First-principles data

[HSE06-D3(BJ)//r²SCAN+rVV10 with a CCSD(T) cluster correction] (111) surface of silicon with one F atop every top-layer Si atom, etch step (*Si)3SiF + H(g) → (*Si)2SiHF + *Si• (H• breaking the Si-Si back bond), 1.15 nm² cell (remark: not checked against measurements): reactant adsorption energy before reaction (negative means binding) = -0.01 eV
[transition-state theory with Eckart tunneling on r²SCAN-D4//ωB97X-D3(BJ)] the gas-phase reaction Si(CH3)2(N(CH3)2)2 + cyclo[NHSiH2NHSiH2] → Si(CH3)2(N(CH3)2)(NHSiH2NHSiH2N(CH3)2), second reactant: a molecular model of a silazane ring of two Si; surface modeled: silicon nitride (remark: not checked against measurements; a structure keeps a stray imaginary mode): log10 of the high-pressure-limit rate constant (cm³ molecule⁻¹ s⁻¹) at 100 °C = -23.8, log10 of the high-pressure-limit rate constant (cm³ molecule⁻¹ s⁻¹) at 200 °C = -22.4, log10 of the high-pressure-limit rate constant (cm³ molecule⁻¹ s⁻¹) at 300 °C = -21.4, log10 of the high-pressure-limit rate constant (cm³ molecule⁻¹ s⁻¹) at 400 °C = -20.7
[DFT (r2SCAN)] GaN (P63mc) with Zn on 2.78% of the Ga sites (1.2×10²¹ cm⁻³), periodic array of neutral dopants, at the undoped r2SCAN lattice, no spin-orbit coupling (remark: not checked against measurements): EV − EF = 0.123 eV, height of the conduction-band minimum (CBM) above the Fermi energy = 2.368 eV
[optB86b-vdW on r²SCAN geometries] hexagonal TiB2 (space group P6/mmm, no. 191), boron-site copper (remark: not checked against measurements; may not be converged with the cell's size): defect formation energy of dissolved Cu, chemical potentials fixed by bulk Cu and bulk B = 3.61 eV
[ωB97M-V/SMD//B3LYP-D4] the aqueous cleavage of the In-O bond of In(OH)2(H2O)-OGa(OH)2(H2O) (a cluster model of an oxide of In, Ga, Zn or Sn, such as IGZO or ITO) by H2O2 (keeping its O-O bond), 3 further explicit waters, etchant at 1 mol/L, a path on which the metal first binds the new group (remark: this method missed its lab check; includes the metal's uptake of water; the metal may hold too few waters; forms with a further bridge, which can be much lower, were left out): electronic energy of the post-reactive complex measured from the reactants at infinite separation = -82.4 kJ mol⁻¹
[LAK on r²SCAN geometries] Fd-3m Ge_(1−x)B_x with x = 0.781% (3.4×10²⁰ substitutional B atoms per cm³), periodic array of neutral dopants, at the undoped r2SCAN lattice, no spin-orbit coupling, conduction band edge taken at L (remark: not checked against measurements): conduction band energy at the Γ point with respect to the CBM in the pristine host = 0.032 eV, dopant-induced change in the offset of the zone-center conduction valley from the band edge = -0.006 eV, height of the valley at 0.81 of the Γ-to-X distance above the bottom of the conduction band in the pure host = 0.300 eV, doping-induced shift of the conduction band valley at 0.81 of the way from Γ to X relative to the band edge = 0.009 eV
[r²SCAN+rVV10] methylated a-SiO2 (SiOCH model) with 2.8 Si-CH3 and 1.4 OH per nm², reaction O-H* + MoO2Cl2 → O-MoO2Cl* + HCl at a full inhibitor layer of bis(dimethylamino)dimethylsilane (bound by SiMe2(NMe2)2 + H* → SiC4H12N* + C2H7N; 0.7 per nm²), 1.45 nm² cell (remark: one patch of a glass that a learned potential made; the slab may have a lower form): TS bond length of the reacting H–Cl pair = 1.45 Å, TS bond length of the reacting Mo–O pair = 2.02 Å, TS bond length of the reacting O–H pair = 1.32 Å, TS bond length of the reacting Mo–Cl pair = 2.78 Å
[DFT (r2SCAN)] interstitial N at the coincidence interface of C54 TiSi2(001) with bcc Ta(110), most stable interstitial site, one solute atom per 1.18 nm², matched at 6:15 surface cells, rotated by 10.7°, Ta strained by 1.6% and 0.2%, with a the shortest axis and c the longest (remark: not checked against measurements; an idealized interface, with no sites tried inside the Ta): segregation energy, E_seg, with the solute at an interstitial site in bulk TiSi2 as reference (negative for attraction) = -3.31 eV
[DFT (r2SCAN)] amorphous indium gallium oxide with an atomic In:Ga ratio of 3:1, O atom (bonded to 3 In and 1 Ga; 3.98 Å from the defect) at interstitial H (charge -1; as H on metal; nearest metals In at 1.9 Å, In at 2.0 Å, Ga at 3.0 Å, In at 3.1 Å and In at 3.4 Å) (remark: such values missed their lab check; a learned potential made the glass; usually not the lowest form at this charge; includes a lasting rearrangement of the glass): ¹⁷O quadrupole coupling C_Q (eQV_zz/h) = -2.57 MHz, EFG tensor asymmetry = 0.47
[ωB97M-V/SMD//B3LYP-D4] intermediate in the aqueous cleavage of the Si-O bond of Si(OSiH3)2(CH3)-OSiH3 (a cluster model of a low-k organosilicate) by water (helped by NH3), 3 further explicit waters, etchant at 1 mol/L, associative path; at this point: adduct: bond order (Wiberg) of the Si–O linkage to the departing fragment = 0.49, IAO-derived charge of the silicon center = 1.75 e, partial charge on the leaving oxygen from intrinsic atomic orbital analysis = -1.01 e
[B3LYP-D4/C-PCM] transition state in the aqueous cleavage of the Si-Si bond of SiH(GeH3)2-SiH3 (a cluster model of SiGe) by HF, 3 further explicit waters, etchant at 1 mol/L, direct path with no adduct; at this point: Si-F forms, Si-Si breaks and 3 H transfers: Si–Si_LG distance (LG: leaving group) = 3.515 Å, modulus of the imaginary frequency ωi = 178 cm-1, silicon–fluorine separation along the forming bond = 1.665 Å, angle between the forming bond and the leaving-group bond = 179 degrees
[PBE0-D3(BJ)//ωB97X-D3(BJ)] gaseous PtF, name: platinum monofluoride (remark: not checked against measurements; includes a large, rough spin-orbit shift; a ground state's spin is unsure): IE_ad = 9.85 eV